Task: estimate the PBEsol on HSE06 geometries result for a Mn–Cd defect pair (Mn_Ga–Cd_Ga) in GaN (charge +1, spin 1, about Cs symmetry, nucleus: Ga with 4 N at 1.92 to 2.01 Å, 3.22 Å from the atom with the most spin, mean of 2 alike) (remark: the isotropic part lacks core polarization).
Answer: isotropic hyperfine parameter a(⁶⁹Ga) 25.6 MHz and axial hyperfine coupling constant b of ⁶⁹Ga (with A∥ = a + 2b) 2.84 MHz